Computed values

r²SCAN run on rhombohedral Fe2Co2Ge(10-11) surface [R-3m, no. 166], Ge termination above Fe and, on the other side, Fe termination above Co finished: averaged surface energy E_surf = 2.22 J m-2, average tensile surface stress (τ_11 + τ_22)/2 = 2.5 N/m
r²SCAN run on antiperovskite Co4N(100) surface, 2 Co termination above Co2N and, on the other side, Co2N termination above 2 Co finished: averaged surface energy E_surf = 1.82 J m-2, average tensile surface stress (τ_11 + τ_22)/2 = 2.5 N/m
r²SCAN run on cubic Y3Cu3Sb4(100) surface [I-43d, no. 220], half a plane of YCu termination above 2 Sb finished: averaged surface energy E_surf = 1.10 J m-2, height of occupied surface states above the valence-band maximum (VBM) = 0.29 eV, average tensile surface stress (τ_11 + τ_22)/2 = -0.2 N/m
r²SCAN run on Mg3Ir3Si8 [F-43m], (100) surface, ending in 4 Si over MgIr2 and, on the other side, ending in 2 Mg over 2 Si finished: averaged surface energy E_surf = 1.48 J m-2, average tensile surface stress (τ_11 + τ_22)/2 = -0.5 N/m
r²SCAN+rVV10 run on triclinic C16H12CdN10S2(010) surface [P-1, no. 2], N termination above C and S and, on the other side, H termination above H and C finished: averaged surface energy E_surf = 0.19 J m-2, height of occupied surface states above the valence-band maximum (VBM) = 0.31 eV, energy of the lowest unoccupied surface state below the CBM = 0.22 eV, average tensile surface stress (τ_11 + τ_22)/2 = 0.1 N/m
r²SCAN run on tetragonal ScB4(111) surface [P4/mbm, no. 127], 2 Sc termination above 2 B and, on the other side, 2 B termination above 2 B, 2 B and B finished: averaged surface energy E_surf = 1.86 J m-2, average tensile surface stress (τ_11 + τ_22)/2 = 1.1 N/m
r²SCAN run on orthorhombic Nb4RhIr3(001) surface [Pmmm, no. 47], NbRh termination above NbIr and, on the other side, NbIr termination above NbIr and NbIr finished: averaged surface energy E_surf = 2.79 J m-2, average tensile surface stress (τ_11 + τ_22)/2 = 3.1 N/m
r²SCAN+rVV10 run on tetragonal Ga4SnSb2Se(101) surface [I-42m, no. 121], Ga termination above Se and, on the other side, Sb termination above Ga and Sn finished: averaged surface energy E_surf = 0.72 J m-2, average tensile surface stress (τ_11 + τ_22)/2 = 1.2 N/m
r²SCAN run on ZrMn4Al8 [I4/mmm], (101) surface, ending in Al over Al and Mn2Al2 and, on the other side, ending in ZrMn2Al2 over Al finished: averaged surface energy E_surf = 1.72 J m-2, average tensile surface stress (τ_11 + τ_22)/2 = 0.1 N/m
r²SCAN run on HfZr4C5 [I4/mmm], (101) surface, ending in C over Hf and, on the other side, ending in Zr over C, Zr, C, Zr, C and Zr finished: averaged surface energy E_surf = 3.80 J m-2, average tensile surface stress (τ_11 + τ_22)/2 = 0.0 N/m
r²SCAN run on NiAs-type RhBi(0001) surface [P63/mmc, no. 194], Bi termination above Rh and, on the other side, Rh termination above Bi finished: averaged surface energy E_surf = 1.33 J m-2, average tensile surface stress (τ_11 + τ_22)/2 = 1.8 N/m
r²SCAN+rVV10 run on Ca3YSe4 [Cmmm], (010) surface, ending in Ca2Se2 over CaYSe2 and, on the other side, ending in CaYSe2 over Ca2Se2 finished: averaged surface energy E_surf = 0.64 J m-2, average tensile surface stress (τ_11 + τ_22)/2 = 1.0 N/m
r²SCAN+rVV10 run on monoclinic PbS3(001) surface [P21/m, no. 11], S termination above S and S and, on the other side, Pb termination above S finished: averaged surface energy E_surf = 0.18 J m-2, cleavage energy E_cl = 23.1 meV Å⁻², average tensile surface stress (τ_11 + τ_22)/2 = 0.0 N/m
r²SCAN run on YZn3 [Pnma], (100) surface, ending in Zn over Zn and, on the other side, ending in Zn over YZn finished: averaged surface energy E_surf = 1.32 J m-2, average tensile surface stress (τ_11 + τ_22)/2 = 0.6 N/m
r²SCAN run on tetragonal CaPd2As2(001) surface [I4/mmm, no. 139], Ca termination above As and, on the other side, As termination above 2 Pd finished: averaged surface energy E_surf = 0.90 J m-2, average tensile surface stress (τ_11 + τ_22)/2 = 0.6 N/m
r²SCAN run on hexagonal NaNd3GeS7(0001) surface [P63, no. 173], Ge termination above 3 S (out of NaS3) and 3 S and, on the other side, Na (out of NaS3) termination above S, 3 Nd, 3 S, NaS3 and S finished: averaged surface energy E_surf = 0.84 J m-2, average tensile surface stress (τ_11 + τ_22)/2 = 1.1 N/m
r²SCAN run on ScRuSn [I4/mmm], (105) surface, ending in Sc over Sn, Ru and Sc and, on the other side, ending in Sn over Sc, Ru and Sn finished: averaged surface energy E_surf = 1.38 J m-2, average tensile surface stress (τ_11 + τ_22)/2 = 0.7 N/m
r²SCAN run on rhombohedral Sr4RhO6(02-21) surface [R-3c, no. 167], O termination above O, Sr2O (out of Sr2O2) and O and, on the other side, O (out of Sr2O2) termination above Sr2Rh finished: averaged surface energy E_surf = 1.24 J m-2, average tensile surface stress (τ_11 + τ_22)/2 = 0.5 N/m
r²SCAN run on Sr2PtIrO6 [C2/m], (110) surface, ending in O over Sr and, on the other side, ending in Pt over O finished: averaged surface energy E_surf = 1.39 J m-2, average tensile surface stress (τ_11 + τ_22)/2 = -0.3 N/m
r²SCAN run on tetragonal La2Pt3CuSi4(001) surface [P-4m2, no. 115], La termination above Si and, on the other side, Pt termination above 2 Si finished: averaged surface energy E_surf = 1.70 J m-2, average tensile surface stress (τ_11 + τ_22)/2 = 1.2 N/m
r²SCAN run on tetragonal YbMn4Al8(101) surface [I4/mmm, no. 139], YbMn2Al2 termination above Al and, on the other side, Al termination above Al and Mn2Al2 finished: averaged surface energy E_surf = 1.59 J m-2, average tensile surface stress (τ_11 + τ_22)/2 = -0.1 N/m
r²SCAN run on Ca3YV4O12 [Pm], (001) surface, ending in 2 O over Ca, O, 2 V, O, Ca, 2 O and 2 O and, on the other side, ending in 2 O over Ca, O, 2 V and O finished: averaged surface energy E_surf = 1.27 J m-2, average tensile surface stress (τ_11 + τ_22)/2 = 0.3 N/m
r²SCAN run on trigonal BiB2O4F(0001) surface [P32, no. 145], O termination above 2 O and, on the other side, F termination above O finished: averaged surface energy E_surf = 0.82 J m-2, height of occupied surface states above the valence-band maximum (VBM) = 0.24 eV, energy of the lowest unoccupied surface state below the CBM = 1.11 eV, average tensile surface stress (τ_11 + τ_22)/2 = 0.3 N/m
r²SCAN run on tetragonal MnGaAl(101) surface [P42/mmc, no. 131], Mn termination above 2 Al and, on the other side, 2 Ga termination above Mn finished: averaged surface energy E_surf = 1.70 J m-2, average tensile surface stress (τ_11 + τ_22)/2 = -0.1 N/m